DFT results

first transition state for cleavage of the Ti–O bond in the TiO<sub>2</sub> cluster model Ti(OH)<sub>2</sub>F-OTi(OH)<sub>3</sub> by HF<sub>2</sub>⁻ in aqueous solution, 3 further explicit waters, etchant at 1 mol/L, a path on which the metal first binds the new group; at this point: Ti-F forms by B3LYP-D4/C-PCM => Ti-O distance (bond to the leaving group) 1.758 Å, magnitude of the imaginary frequency 75 cm-1, Ti-F distance (forming bond) 2.862 Å, angle between the forming bond and the bond to the leaving group 76 degrees
TS3 for Ti–O cleavage by HF in the TiO<sub>2</sub> cluster model Ti(OH)<sub>3</sub>-OTi(OH)<sub>3</sub> in aqueous solution, no further explicit waters, etchant at 1 mol/L, a path on which the metal first binds the new group; at this point: Ti-O breaks by B3LYP-D4/C-PCM => Ti-O distance (bond to the leaving group) 2.982 Å, magnitude of the imaginary frequency 71 cm-1
first activated complex in the rupture of the Ti-O bond of the TiO<sub>2</sub> model cluster Ti(OH)F<sub>2</sub>-OTi(OH)<sub>3</sub> by the combined action of HF and H<sub>3</sub>O⁺ in aqueous medium, 3 further explicit waters, etchant at 1 mol/L, its parts already together, a path on which the metal first binds the new group; at this point: Ti-F forms and H transfer by B3LYP-D4/C-PCM => Ti-O distance (bond to the leaving group) 1.825 Å, magnitude of the imaginary frequency 39 cm-1, Ti-F distance (forming bond) 3.226 Å, angle between the forming bond and the bond to the leaving group 75 degrees
third intermediate in the aqueous cleavage of the Ti-O bond of Ti(OSiH3)2(OH)-OSiH3 (a cluster model of a silicate of Ti) by HF2⁻, 3 further explicit waters, etchant at 1 mol/L, a path on which the metal first binds the new group; at this point: with the bond whole and a new group other than water on the metal by B3LYP-D4/C-PCM => Ti-O distance (bond to the leaving group) 2.232 Å
TiO<sub>2</sub> model cluster Ti(OH)<sub>3</sub>-OTi(OH)<sub>3</sub> at the first transition state of its titanium–oxygen bond cleavage by HF in aqueous medium, 1 further explicit water, etchant at 1 mol/L, a path on which the metal first binds the new group; at this point: Ti-F forms and H transfer by B3LYP-D4/C-PCM => Ti-O distance (bond to the leaving group) 1.837 Å, magnitude of the imaginary frequency 81 cm-1, Ti-F distance (forming bond) 2.739 Å, angle between the forming bond and the bond to the leaving group 80 degrees
pre-reactive complex of the gas-phase protonolysis reaction Ti(CH<sub>3</sub>CH(CH<sub>3</sub>)O)4 + N<sub>2</sub>H<sub>4</sub> -> Ti(CH<sub>3</sub>CH(CH<sub>3</sub>)O)3(NH<sub>2</sub>NH) + CH<sub>3</sub>CH(CH<sub>3</sub>)OH, S = 0 by ωB97X-D3(BJ) => Ti-O distance (bond that the reaction breaks) 1.84 Å, Ti-O Mayer bond order (bond that the reaction breaks) 0.89, H-N distance (bond that the reaction breaks) 1.02 Å, H-N Mayer bond order (bond that the reaction breaks) 0.97, Ti-N distance (bond that the reaction forms) 2.35 Å, Ti-N Mayer bond order (bond that the reaction forms) 0.38
the product complex of the gas-phase ligand exchange Ti(CH3CH(CH3)O)4 + Al(CH3)3 → Ti(CH3CH(CH3)O)3(CH3) + Al(CH3CH(CH3)O)(CH3)2, singlet by ωB97X-D3(BJ) => Ti-O distance (bond that the reaction breaks) 2.04 Å, Ti-O Mayer bond order (bond that the reaction breaks) 0.42, Al-C distance (bond that the reaction breaks) 4.01 Å, Al-C Mayer bond order (bond that the reaction breaks) 0.00, Ti-C distance (bond that the reaction forms) 2.08 Å, Ti-C Mayer bond order (bond that the reaction forms) 1.17